Crystal, Space group, System, Theory, Result, lab value
Y3AlC, Pm-3m, -, "r2SCAN, quasi-harmonic to first order", mean linear thermal expansion at 300 K by r2SCAN 7.51 10⁻⁶/K; mean linear thermal expansion from 300 to 1000 K by r2SCAN 8.1 10⁻⁶/K; mean Grüneisen parameter at 300 K by r2SCAN 1.15; thermal pressure coefficient at 300 K by r2SCAN 1.85 MPa/K, -
Zr₂RuGa₃ (101̄0), "P6₃/mmc, hexagonal", -, r2SCAN, work function 3.6 eV, -
SnWO4, Pnna, -, DD-r2SCANH with spin-orbit coupling, excess of the least direct gap over the band gap by DD-r2SCANH 0.01 eV, -
YMoN₂, "P1̄, triclinic", -, DD-r2SCANH with spin-orbit coupling, theoretical band gap 0.5 eV, -
calcite-type InBO3, R-3c, -, HSE06, theoretical least direct gap 5.21 eV; theoretical band gap with spin-orbit coupling 4.71 eV; density 5.50 g/cm³; energy above competing phases -81 meV/atom, "band gap 5.3 eV (calcite type, powder)"
dreyerite (bismuth vanadium tetraoxide), -, -, r2SCAN, density 6.26 g/cm³; energy above competing phases -65 meV/atom; cohesive energy 5.15 eV/atom, "density 6.25 g/cm³ (dreyerite, X-ray)"
SrMg₂Cu₉, "P6₃/mmc, hexagonal", -, r2SCAN, volume 15 Å³ per atom, -
Sc₂SeS₂, "Fddd, orthorhombic", temperature: 300, HSE06, lattice thermal conductivity along c at 300 K by the Boltzmann equation in HSE06 4.86 W/(m K), -
Ni3B, Pnma, -, r2SCAN, density 8.48 g/cm³; energy above competing phases -13 meV/atom; cohesive energy 5.28 eV/atom; states at Fermi level 0.65 per eV per atom, density 8.17 g/cm³ (298 K)
LuCuO₂, "R3̄m, rhombohedral", -, HSE06, lattice thermal conductivity along a at 300 K by the Boltzmann equation in HSE06 22.40 W/(m K); lattice thermal conductivity along b at 300 K by the Boltzmann equation in HSE06 22.40 W/(m K); lattice thermal conductivity along c at 300 K by the Boltzmann equation in HSE06 33.19 W/(m K); free path beyond which half of the heat is carried at 300 K by the Boltzmann equation in HSE06 199.0 nm; mean lattice thermal conductivity with one isotope of each element at 300 K by the Boltzmann equation in HSE06 26.32 W/(m K); share of the heat-carrying phonons' scattering that is by four-phonon collisions at 300 K by the Boltzmann equation in HSE06 8.4 %, -
LaFeSi, "P4/nmm, tetragonal", -, r2SCAN+rVV10, shear modulus 31 GPa; Young's modulus 80 GPa, -
Sr₂FeAlO₆, "P4/mmm, tetragonal", -, "Meep, on r2SCAN", wire-grid extinction ratio at 248 nm 4.8 dB; wire-grid transmittance at 248 nm 64 %, -
matlockite-type barium fluoride iodide, "P4/nmm, tetragonal", -, HSE06, formation energy -3.1 eV per atom, -
InAl₂F₉, "P3̄c1, trigonal", -, r2SCAN, formation energy -3.5 eV per atom, -
HgZnPb₂Sb₄, "I4̄, tetragonal", -, HSE06 with spin-orbit coupling, distance between the Fermi level and the nearest Weyl or Dirac point by HSE06 0.25 eV; separation of the Weyl points nearest the Fermi level by HSE06 0.023 Å⁻¹; least gap on a sphere around the nearest Weyl or Dirac point by HSE06 0.002 eV; log10 of the conduction electrons per cm³ at 300 K by HSE06 20.1, -
BaSn3O4, P-62c, -, r2SCAN, density 5.92 g/cm³; energy above competing phases 29 meV/atom; cohesive energy 4.72 eV/atom, -